SiMe3Cl adsorbed on fluorinated α-Al2O3(1-102), with 8.2 terminal F and 8.2 bridging F per nm², coverage 0.82 per nm², intact; r²SCAN+rVV10 (remark: the surface is metastable, as it has a lower form; a bond of the surface opens); shortest Cl-Al bond length between adsorbate and surface 2.29 angstrom; largest Δr(Si–Cl) upon adsorption 0.150 angstrom; largest Δr(Si–C) upon adsorption -0.026 angstrom
Cu in #225, cleavage fracture on a (111) plane decorated with Al_Cu substitutional defects, 1 Al per primitive in-plane unit cell (planar density 18.09 × 10¹⁴ cm⁻²), electrically neutral cell, fracture plane between layers originally 2.06 Å apart; DFT-r2SCAN (remark: not checked against measurements); change in rigid work of separation per Al atom relative to the pure crystal -0.22 eV; critical cleavage stress σc for rigid separation 20.8 GPa; relative change in peak traction with respect to the pure crystal -6.2 %
GaSb in F-43m, recoiling Sb atom, bonded to 4 Ga, 144-atom cell at 0 K, kicked along [-0.08 -1 -0.75], 33° from pointing at a bonded neighbour, on a line that passes 0.7 Å from the Sb atom 4.3 Å ahead; r²SCAN molecular dynamics; maximum PKA displacement at a recoil energy of 17.2 eV 3.22 angstrom
reaction SiI₃N(C(CH₃)(NCH(CH₃)₂))(CH(CH₃)₂)* → iPr-amd* + SiI₃* on Ni/Si-terminated NiSi(010) (axes b < a < c), iPr-amd: N,N'-diisopropylacetamidinate; r²SCAN+rVV10//rev-vdW-DF2 (remark: the same calculation in rev-vdW-DF2 missed its lab check; the surface itself rearranges; a lower path, on which other bonds change too, may exist; only an estimate, as no saddle converged; further bonds break past the saddle); transition-state energy relative to the gas-phase reactant -0.45 eV